At the HSE06@PBE level, C-type Y2O3 (at 4 GPa) shows a computed band gap of 5.89 eV. When Y2O3 (Ia-3) at ambient pressure is measured, the band gap is 5.6 eV (approximate).
According to rSCAN, Pb3CdSe4 [C2/m, no. 12] ((100) plane strained biaxially by +3%, remaining dimensions unchanged) (remark: doubtful) has a hole effective mass mh* harmonically averaged over directions of 0.270 mₑ.